DFT results

Calculations on the complex formed by N-site C and Al-site Mg in aluminum nitride AlN with HSE06 (remark: another spin is within 0.1 eV) yield a total magnetisation (charge state 0) of 2 μ_B. With HSE06, we obtain for the complex formed by P-site S and P-site S in indium phosphide InP a total magnetisation (charge state +2) of 0 μ_B. With HSE06, we obtain for the complex formed by a Ga-on-Sb antisite defect and Ga-site Zn in gallium antimonide GaSb a total magnetisation (charge state -1) of 0 μ_B and a total magnetisation (charge state -2) of 1 μ_B. With HSE06, we obtain for the complex formed by O-site F and a Ge vacancy in quartz-type GeO2 (remark: F_O–v_Ge can rearrange into a lower defect) a total magnetisation (charge state 0) of 1 μ_B and a total magnetisation (charge state -1) of 0 μ_B.